Simulation summary

Calculations on amorphous Nb2O5–TiO2 (51.5 mol% Nb2O5, 48.5 mol% TiO2) with r²SCAN+rVV10 (remark: a learned potential made the glass) yield an ε∞ of 4.83 and a static dielectric constant ε0 of 26.6.
With r²SCAN+rVV10, we obtain for amorphous HfO2–Al2O3–La2O3–SiO2 (60.9 mol% HfO2, 29.1 mol% Al2O3, 3.3 mol% La2O3, 6.6 mol% SiO2) (remark: a learned potential made the glass) an ε∞ of 3.62 and a static dielectric constant ε0 of 14.7.
Calculations on amorphous HfO2–Al2O3–TiO2 (47.6 mol% HfO2, 22 mol% Al2O3, 30.5 mol% TiO2) with r²SCAN+rVV10 (remark: a learned potential made the glass) yield an ε∞ of 4.22 and a static dielectric constant ε0 of 18.2.
Calculations on amorphous BaO–TeO2 (10 mol% BaO, 90 mol% TeO2) with r²SCAN+rVV10 (remark: a learned potential made the glass) yield an ε∞ of 4.43 and a static dielectric constant ε0 of 27.4.
Calculations on amorphous Si34Ti7Te59 oxide with r²SCAN+rVV10 (remark: a learned potential made the glass) yield an ε∞ of 3.71 and a static dielectric constant ε0 of 14.3.
With r²SCAN+rVV10, we obtain for amorphous La53Ti33Si14 oxide (remark: a learned potential made the glass) an ε∞ of 4.11 and a static dielectric constant ε0 of 20.8.
Calculations on amorphous Ti85Bi8Si7 oxide with r²SCAN+rVV10 (remark: a learned potential made the glass) yield an ε∞ of 5.28 and a static dielectric constant ε0 of 29.0.
Calculations on amorphous ZrO2–Al2O3–HfO2–SiO2 (47.5 mol% ZrO2, 13 mol% Al2O3, 20.3 mol% HfO2, 19.2 mol% SiO2) with r²SCAN+rVV10 (remark: a learned potential made the glass) yield an ε∞ of 3.85 and a static dielectric constant ε0 of 15.0.
With r²SCAN+rVV10, we obtain for amorphous Sc2O3–Al2O3–La2O3 (46 mol% Sc2O3, 33 mol% Al2O3, 21 mol% La2O3) (remark: a learned potential made the glass) an ε∞ of 3.83 and a static dielectric constant ε0 of 17.9.
Calculations on amorphous Ta61Ti39 oxide with r²SCAN+rVV10 (remark: a learned potential made the glass) yield an ε∞ of 4.71 and a static dielectric constant ε0 of 24.2.
Calculations on amorphous As28In12Se60 with r²SCAN+rVV10 (remark: a learned potential made the glass) yield an ε∞ of 8.82 and a static dielectric constant ε0 of 17.9.
Calculations on amorphous ZnO-SnO2 (molar ratio 77:23) with r²SCAN+rVV10 (remark: a learned potential made the glass) yield an ε∞ of 4.27 and a static dielectric constant ε0 of 13.5.
With r²SCAN+rVV10, we obtain for amorphous H6N32Si62 (2.383 g/cm3) (remark: a learned potential made the glass) an ε∞ of 9.49 and a static dielectric constant ε0 of 13.2.
Calculations on amorphous ZrO2-doped HfO2 (13 mol% ZrO2) with r²SCAN+rVV10 (remark: a learned potential made the glass) yield an ε∞ of 4.40 and a static dielectric constant ε0 of 19.9.
With r²SCAN+rVV10, we obtain for amorphous Ge10Sb24Se66 (at.%) (remark: a learned potential made the glass) an ε∞ of 9.19 and a static dielectric constant ε0 of 19.5.
With r²SCAN+rVV10, we obtain for amorphous Al2O3–Y2O3–ZrO2 (52.4 mol% Al2O3, 38.1 mol% Y2O3, 9.5 mol% ZrO2) (remark: a learned potential made the glass) an ε∞ of 3.36 and a static dielectric constant ε0 of 13.9.
With r²SCAN+rVV10, we obtain for amorphous SiO2–Al2O3–Y2O3 (81 mol% SiO2, 12.5 mol% Al2O3, 6.5 mol% Y2O3) (remark: a learned potential made the glass) an ε∞ of 2.45 and a static dielectric constant ε0 of 5.73.
Calculations on amorphous Al2O3–CaO–SiO2 (37.9 mol% Al2O3, 35.9 mol% CaO, 26.2 mol% SiO2) with r²SCAN+rVV10 (remark: a learned potential made the glass) yield an ε∞ of 2.72 and a static dielectric constant ε0 of 9.15.
Calculations on amorphous Ge21Te12Se47S20 (at.%) with r²SCAN+rVV10 (remark: a learned potential made the glass) yield an ε∞ of 6.75 and a static dielectric constant ε0 of 9.37.
With r²SCAN+rVV10, we obtain for amorphous Si68P20K12 oxide (remark: a learned potential made the glass) an ε∞ of 2.20 and a static dielectric constant ε0 of 4.88.
Calculations on amorphous Zr47Ti31Hf11Mg11 oxide with r²SCAN+rVV10 (remark: a learned potential made the glass) yield an ε∞ of 4.77 and a static dielectric constant ε0 of 25.6.
With r²SCAN+rVV10, we obtain for amorphous Nb2O5–La2O3–SiO2 (68.2 mol% Nb2O5, 18.7 mol% La2O3, 13.1 mol% SiO2) (remark: a learned potential made the glass) an ε∞ of 4.29 and a static dielectric constant ε0 of 20.7.
Calculations on amorphous Si0.62B0.27Ca0.11O1.3N0.3 with r²SCAN+rVV10 (remark: a learned potential made the glass) yield an ε∞ of 2.48 and a static dielectric constant ε0 of 5.15.
With r²SCAN+rVV10, we obtain for amorphous Si0.6Al0.32Zr0.08O0.72N0.75 (remark: a learned potential made the glass) an ε∞ of 3.55 and a static dielectric constant ε0 of 8.68.